Calculated properties

At the DFT-r2SCAN level, wurtzite-structure GaN containing 16.7 at.% calcium and 16.7 at.% titanium relative to total cations (relaxed lattice parameters and positions (zero stress), one Ga32Ca8Ti8N48 SQS, no configurational averaging) (remark: not checked against measurements) shows an electromechanical coupling kt² of 3.5 %.

At the r2SCAN+rVV10 level, the wurtzite polymorph of AlN ((0001) thin film under -3% biaxial strain) (remark: this method missed its lab check) shows an electromechanical coupling kt² of 2.8 %.

According to DFT-r2SCAN, wurtzite AlN with Sc on 33.3% of the cation sites (stress-free, one quasi-random Al32Sc16N48 cell) (remark: the same calculation in r2SCAN+rVV10 missed its lab check) has an electromechanical coupling kt² of 19.3 %.

According to DFT-PBEsol, wurtzite AlN with La on 16.7% of the cation sites ((0001) film at -3% biaxial strain, one quasi-random Al40La8N48 cell) (remark: the same calculation in r2SCAN+rVV10 missed its lab check) has an electromechanical coupling kt² of 2.0 %.

According to r2SCAN+rVV10, wurtzite-type GaN with scandium substituted on 16.7% of the cation sites ((0001)-oriented film at +1% biaxial strain, single Ga40Sc8N48 special quasirandom structure) (remark: not checked against measurements) has an electromechanical coupling kt² of 6.3 %.

At the DFT (LDA) level, wurtzite-type Zn0.67Mg0.33O with strontium substituted on 4.17% of the cation sites (relaxed lattice parameters and positions (zero stress), one Zn30Mg16Sr2O48 SQS, no configurational averaging) (remark: not checked against measurements) shows an electromechanical coupling kt² of 13.9 %.

At the r2SCAN+rVV10 level, wurtzite-type AlN with boron substituted on 16.7% of the cation sites ((0001)-oriented film at +1% biaxial strain, single Al40B8N48 special quasirandom structure) (remark: this method missed its lab check) shows an electromechanical coupling kt² of 6.3 %.

At the r2SCAN+rVV10 level, wurtzite-type AlN with yttrium substituted on 16.7% of the cation sites ((0001)-oriented film at +2% biaxial strain, single Al40Y8N48 special quasirandom structure) (remark: this method missed its lab check) shows an electromechanical coupling kt² of 14.5 %.

According to DFT-PBEsol, wurtzite-structure GaN containing 8.33 at.% zinc and 8.33 at.% zirconium relative to total cations ((0001)-oriented film at 0% biaxial strain, single Ga40Zn4Zr4N48 special quasirandom structure) (remark: not checked against measurements) has an electromechanical coupling kt² of 3.5 %.

At the DFT (LDA) level, O-doped wurtzite Al0.75Sc0.25N with O on 6.25% of anion sites and charge-compensating vacancies on 2.08% of cation sites ((0001)-oriented film at -2% biaxial strain, single Al35Sc12N45O3 special quasirandom structure) (remark: the same calculation in r2SCAN+rVV10 missed its lab check) shows an electromechanical coupling kt² of 9.4 %.

At the DFT-r2SCAN level, cation-substituted wurtzite AlN with 25 Mg and 25 Zr atoms per 100 cation sites and the dopants filling whole columns normal to the basal plane (unstrained Al24Mg12Zr12N48 supercell) (remark: the same calculation in r2SCAN+rVV10 missed its lab check) shows an electromechanical coupling kt² of 19.5 %.

At the DFT-r2SCAN level, Zr-substituted wurtzite AlN (cation-site fraction 6.25%) with compensating cation vacancies (cation-site fraction 2.08%) ((0001)-oriented film at -1% biaxial strain, single Al44Zr3N48 special quasirandom structure) (remark: the same calculation in r2SCAN+rVV10 missed its lab check) shows an electromechanical coupling kt² of 10.2 %.

According to DFT-PBEsol, wurtzite-type Zn0.67Mg0.33O with beryllium substituted on 8.33% of the cation sites (relaxed lattice parameters and positions (zero stress), one Zn28Mg16Be4O48 SQS, no configurational averaging) (remark: not checked against measurements) has an electromechanical coupling kt² of 11.2 %.

At the DFT (LDA) level, wurtzite-structure AlN containing 16.7 at.% zinc and 16.7 at.% silicon relative to total cations ((0001)-oriented film at +1% biaxial strain, single Al32Zn8Si8N48 special quasirandom structure) (remark: the same calculation in r2SCAN+rVV10 missed its lab check) shows an electromechanical coupling kt² of 6.6 %.

At the r2SCAN+rVV10 level, wurtzite-type BeO with zinc substituted on 41.7% of the cation sites (relaxed lattice parameters and positions (zero stress), one Be28Zn20O48 SQS, no configurational averaging) (remark: not checked against measurements) shows an electromechanical coupling kt² of 2.7 %.

At the r2SCAN+rVV10 level, wurtzite-type AlN with boron substituted on 8.33% of the cation sites ((0001)-oriented film at -2% biaxial strain, single Al44B4N48 special quasirandom structure) (remark: this method missed its lab check) shows an electromechanical coupling kt² of 2.3 %.

At the DFT-PBEsol level, wurtzite-structure AlN containing 4.17 at.% lithium and 4.17 at.% phosphorus relative to total cations (relaxed lattice parameters and positions (zero stress), one Al44Li2P2N48 SQS, no configurational averaging) (remark: the same calculation in r2SCAN+rVV10 missed its lab check) shows an electromechanical coupling kt² of 7.8 %.

According to r2SCAN+rVV10, wurtzite-structure AlN containing 8.33 at.% zinc and 8.33 at.% titanium relative to total cations ((0001)-oriented film at -3% biaxial strain, single Al40Zn4Ti4N48 special quasirandom structure) (remark: this method missed its lab check) has an electromechanical coupling kt² of 3.0 %.

At the r2SCAN+rVV10 level, wurtzite-type GaN with boron substituted on 4.17% of the cation sites ((0001)-oriented film at -3% biaxial strain, single Ga46B2N48 special quasirandom structure) (remark: not checked against measurements) shows an electromechanical coupling kt² of 0.3 %.

According to r2SCAN+rVV10, wurtzite-structure GaN containing 25 at.% calcium and 12.5 at.% tantalum relative to total cations (relaxed lattice parameters and positions (zero stress), one Ga30Ca12Ta6N48 SQS, no configurational averaging) (remark: not checked against measurements; functionals disagree widely) has an electromechanical coupling kt² of 0.4 %.

At the r2SCAN+rVV10 level, wurtzite-structure GaN containing 33.3 at.% calcium and 16.7 at.% tantalum relative to total cations (relaxed lattice parameters and positions (zero stress), one Ga24Ca16Ta8N48 SQS, no configurational averaging) (remark: not checked against measurements; functionals disagree widely) shows an electromechanical coupling kt² of 13.6 %.

At the DFT-PBEsol level, wurtzite-structure AlN containing 8.33 at.% lithium and 16.7 at.% silicon relative to total cations (relaxed lattice parameters and positions (zero stress), one Al36Si8Li4N48 SQS, no configurational averaging) (remark: the same calculation in r2SCAN+rVV10 missed its lab check) shows an electromechanical coupling kt² of 6.8 %.

According to DFT-HSE06, wurtzite-type GaN with yttrium substituted on 4.17% of the cation sites (relaxed lattice parameters and positions (zero stress), one Ga46Y2N48 SQS, no configurational averaging) (remark: not checked against measurements) has an electromechanical coupling kt² of 2.3 %.

At the DFT-r2SCAN level, wurtzite-structure AlN containing 4.17 at.% strontium and 4.17 at.% zirconium relative to total cations (relaxed lattice parameters and positions (zero stress), one Al44Sr2Zr2N48 SQS, no configurational averaging) (remark: the same calculation in r2SCAN+rVV10 missed its lab check) shows an electromechanical coupling kt² of 7.7 %.

According to r2SCAN+rVV10, Si-substituted wurtzite Al0.75Sc0.25N (cation-site fraction 18.8%) with compensating cation vacancies (cation-site fraction 6.25%) (relaxed lattice parameters and positions (zero stress), one Al24Sc12Si9N48 SQS, no configurational averaging) (remark: this method missed its lab check) has an electromechanical coupling kt² of 19.9 %.

At the DFT (LDA) level, wurtzite-type ZnO with magnesium substituted on 33.3% of the cation sites ((0001)-oriented film at -3% biaxial strain, single Zn32Mg16O48 special quasirandom structure) (remark: not checked against measurements) shows an electromechanical coupling kt² of 5.4 %.

At the r2SCAN+rVV10 level, wurtzite-type Al0.75Sc0.25N with yttrium substituted on 16.7% of the cation sites ((0001)-oriented film at -2% biaxial strain, single Al28Sc12Y8N48 special quasirandom structure) (remark: this method missed its lab check) shows an electromechanical coupling kt² of 13.2 %.

At the DFT-PBEsol level, wurtzite-structure AlN containing 12.5 at.% magnesium and 12.5 at.% silicon relative to total cations (relaxed lattice parameters and positions (zero stress), one Al36Mg6Si6N48 SQS, no configurational averaging) (remark: the same calculation in r2SCAN+rVV10 missed its lab check) shows an electromechanical coupling kt² of 7.7 %.

According to r2SCAN+rVV10, wurtzite AlN with In on 33.3% of the cation sites ((0001) film at +3% biaxial strain, one quasi-random Al32In16N48 cell) (remark: this method missed its lab check) has an electromechanical coupling kt² of 11.8 %.

At the DFT-r2SCAN level, wurtzite Al0.67Sc0.33N with La on 16.7% of the cation sites ((0001) film at +2% biaxial strain, one quasi-random Al24Sc16La8N48 cell) (remark: the same calculation in r2SCAN+rVV10 missed its lab check) shows an electromechanical coupling kt² of 16.6 %.

According to r2SCAN+rVV10, Hf-substituted wurtzite AlN (cation-site fraction 6.25%) with compensating cation vacancies (cation-site fraction 2.08%) ((0001)-oriented film at -1% biaxial strain, single Al44Hf3N48 special quasirandom structure) (remark: this method missed its lab check) has an electromechanical coupling kt² of 6.7 %.

At the DFT (LDA) level, wurtzite-type AlN with gadolinium substituted on 8.33% of the cation sites ((0001)-oriented film at +3% biaxial strain, single Al44Gd4N48 special quasirandom structure) (remark: the same calculation in r2SCAN+rVV10 missed its lab check) shows an electromechanical coupling kt² of 19.6 %.